formula & symmetry & system & theory & remark & result \\
\hline
alpha-quartz silica & P3221, No. 154 & copper interstitial complexed with an aluminum substitutional on silicon, charge +1, spin 1/2, about C1 symmetry, nucleus: Cu with 3 O at 1.86 to 1.99 Å, part of the defect and with the most spin & PBEsol on HSE06 geometries & transition-metal guests' couplings missed their lab check; much of the isotropic part may be the PAW potential's error; the orbital term is left out, and may be large & ⁶³Cu isotropic hyperfine constant 34.4 MHz \\
4H-SiC & P63mc & Cu on Si's site, 4H polytype, charge -2, spin 1/2, on the hexagonal site of Si, about Cs symmetry, nucleus: Cu with 4 C at 2.01 to 2.05 Å, part of the defect and with the most spin & PBEsol on HSE06 geometries & transition-metal guests' couplings missed their lab check; much of the isotropic part may be the PAW potential's error; the orbital term is left out, and may be large & ⁶³Cu isotropic hyperfine constant -68.7 MHz \\
disilicon dinitride oxide (Si2N2O) & Cmc21, No. 36 & copper substitutional on silicon, charge -2, spin 1/2, about C1 symmetry, nucleus: Cu with 1 O at 1.85 Å and 3 N at 1.89 to 2.02 Å, part of the defect and with the most spin & DD-PBE0 on HSE06 geometries & transition-metal guests' couplings missed their lab check; much of the isotropic part may be the PAW potential's error; the orbital term is left out, and may be large & ⁶³Cu isotropic hyperfine constant -150 MHz \\
HZO (HfZrO4) & Pc, No. 7 & copper substitutional on hafnium, polar orthorhombic phase, Hf and Zr in alternate (001) planes, charge +2, spin 3/2, about C1 symmetry, nucleus: Cu with 4 O at 1.80 to 1.87 Å, part of the defect, 2.78 Å from the atom with the most spin & DFT-HSE06 & transition-metal guests' couplings missed their lab check; a lower, rearranged state exists & ⁶³Cu isotropic hyperfine constant -5.22 MHz; dipolar ⁶³Cu hyperfine coupling A_dip (A∥ = A_iso + 2A_dip) 1.24 MHz \\
anatase (titanium dioxide) & - & copper substitutional on titanium, charge +2, spin 5/2, about Cs symmetry, nucleus: Cu with 6 O at 1.93 to 2.01 Å, part of the defect and with the most spin & r2SCAN on HSE06 geometries & transition-metal guests' couplings missed their lab check; a lower, rearranged state exists; much of the isotropic part may be the PAW potential's error; the orbital term is left out, and may be large & ⁶³Cu isotropic hyperfine constant -126 MHz \\
bixbyite In2O3 & Ia-3 & Cu on In's site, charge -1, spin 1/2, on the In site with 6 O at a mean 2.19 Å, about C2 symmetry, nucleus: Cu with 4 O at 1.99 to 2.17 Å, part of the defect and with the most spin & DD-PBE0 on HSE06 geometries & transition-metal guests' couplings missed their lab check; much of the isotropic part may be the PAW potential's error; the orbital term is left out, and may be large & ⁶³Cu isotropic hyperfine constant -305 MHz \\
monoclinic hafnium oxide & P21/c, No. 14 & copper substitutional on hafnium, charge 0, spin 1/2, about C1 symmetry, nucleus: Cu with 4 O at 1.81 to 1.89 Å, part of the defect, 3.06 Å from the atom with the most spin & DD-PBE0 on HSE06 geometries & transition-metal guests' couplings missed their lab check; a lower, rearranged state exists & ⁶³Cu isotropic hyperfine constant -4.59 MHz; dipolar ⁶³Cu hyperfine coupling A_dip (A∥ = A_iso + 2A_dip) 2.28 MHz \\
diamond (carbon) & - & copper at a substitutional site, charge +1, spin 1, about C3v symmetry, nucleus: Cu with 7 C at 1.79 to 2.48 Å, part of the defect and with the most spin & r2SCAN on HSE06 geometries & transition-metal guests' couplings missed their lab check; much of the isotropic part may be the PAW potential's error; the orbital term is left out, and may be large & ⁶³Cu isotropic hyperfine constant -96.0 MHz \\
α-Al2O3 & R-3c & Cu on Al's site, charge 0, spin 1, about C3 symmetry, nucleus: Cu with 6 O at 1.93 to 2.00 Å, part of the defect and with the most spin & DFT-HSE06 & transition-metal guests' couplings missed their lab check; much of the isotropic part may be the PAW potential's error; the orbital term is left out, and may be large & ⁶³Cu isotropic hyperfine constant -292 MHz \\
wurtzite zinc oxide & - & nitrogen substitutional on oxygen complexed with a copper substitutional on zinc, charge +2, spin 1, about Cs symmetry, nucleus: Cu with 2 O at 1.85 Å and 1 N at 1.87 Å, part of the defect, 1.87 Å from the atom with the most spin & DFT-HSE06 & transition-metal guests' couplings missed their lab check; much of the isotropic part may be the PAW potential's error; the orbital term is left out, and may be large & ⁶³Cu isotropic hyperfine constant -247 MHz \\
diamond cubic silicon & - & copper at a substitutional site, charge +1, spin 1, about C3v symmetry, nucleus: Cu with 4 Si at 2.35 to 2.42 Å, part of the defect and with the most spin & PBEsol on HSE06 geometries & transition-metal guests' couplings missed their lab check; the ground state is unsure; much of the isotropic part may be the PAW potential's error; the orbital term is left out, and may be large & ⁶³Cu isotropic hyperfine constant -16.0 MHz \\
tetragonal strontium titanate & I4/mcm, No. 140 & copper substitutional on titanium, charge -1, spin 1, about C1 symmetry, nucleus: Cu with 6 O at 1.97 to 2.00 Å, part of the defect and with the most spin & DD-PBE0 on HSE06 geometries & transition-metal guests' couplings missed their lab check; much of the isotropic part may be the PAW potential's error; some of the distortion may be the host's own; the orbital term is left out, and may be large & ⁶³Cu isotropic hyperfine constant -255 MHz \\